r2SCAN with HSE06 band edges gives Sb vacancy in RuSbS [P21/c] (in the growth that favours it most) a formation energy with Fermi level at valence band top (charge 0) of 3.10 eV, a formation energy with Fermi level at valence band top (charge -1) of 3.65 eV and a formation energy with Fermi level at valence band top (charge -2) of 4.73 eV.